optB88-vdW predicts that the (110) surface of TiZrN2 [P4/mmm] (4.4 Å film) has a N(E) within ~0.2 eV of E_F of 0.560 states/eV per atom.

MACE-MPA-0 (machine-learned potential) predicts that rhombohedral GaAlNP [R3m] has a cell volume per atom of 15.9 Å³/atom.

LDA predicts that the (11-20) surface of NaNCO [R3m] (5.2 Å film) has an EA of 1.81 eV.

r²SCAN gives trigonal Al5InN6(10-10) [P31m] (4.8 Å thick layer) an EA of 3.70 eV.

PBEsol gives orthorhombic Co2Ni3Si10 [Immm] a cell volume per atom of 12.7 Å³/atom.

PBEsol gives tetragonal V2N (divanadium nitride) [I41/amd] an E_form of -1.02 eV per atom. When V2N (P-31m) is measured, the formation enthalpy is -264.5 kJ/mol (298 K).

PET-OMat-S+D3(BJ) (machine-learned potential) gives monoclinic Hf2ZrS4Se2 [Cm] an E_form of -1.57 eV per atom.

PBE predicts that oxygen substituting for boron in tetragonal Ni2B (dinickel boride) [I4/mcm] (on 1 of 8 sublattice sites) has a N(E) within ~0.4 eV of E_F of 0.668 states/eV per atom.

PBE predicts that orthorhombic Ti8CN3 [C222] has a N(E) within ~0.4 eV of E_F of 0.511 states/eV per atom.

LDA+U gives nitrogen substituting for oxygen (site 2 of 4) in orthorhombic V2O5 (divanadium pentoxide) [Pnma] (on 1 of 20 sublattice sites) a M_tot per cell of 1 μB and a maximum site-projected spin moment of 0.460 μB.

PBEsol predicts that rhombohedral CdZn3S3Se [R3m] has a direction-averaged optical dielectric constant of 6.505 and a direction-averaged n(0) of 2.550.

r²SCAN gives the (11-20) surface of InGaAsSb [R3m] (8.8 Å film) an EA of 3.90 eV.